amorphous SiO2 with 4.1 OH groups/nm², Zr atom (bonded to 4 N, and to 2 O of the surface) of intact adsorbed Zr(NMe2)4, coverage 0.69 × 10¹⁴ cm⁻² by PBEsol ΔSCF on r2SCAN+rVV10 geometries (remark: not checked against measurements; one small patch, and a learned potential made the glass; the surface is metastable, as it has a lower form; at best metastable, as a reacted form is lower; less sure for a transition metal in a compound) → core-level Zr 3d5/2 binding-energy shift (relative to Zr bonded to 4 N in gaseous Zr(NMe2)4) 0.48 eV
hydroxylated monoclinic ZrO2(-111), with 4.5 bridging OH per nm², surface Zr atom (bonded to 6 O, and to Cl of the adsorbate; 1.6 Å below the adsorbate-free surface's top heavy atom) beside the adsorbed product of the step O-HfCl3* + H2O → O-HfCl2(OH)* + HCl (earlier: HfCl4 binds at O-H and loses Cl as HCl), coverage 0.75 per nm² by HSE06 ΔSCF on r2SCAN+rVV10 geometries (remark: its lab check passed, but had no case like this; the product may have lower forms; less sure for a transition metal in a compound) → Zr 3d5/2 binding energy shift relative to the substrate peak -0.18 eV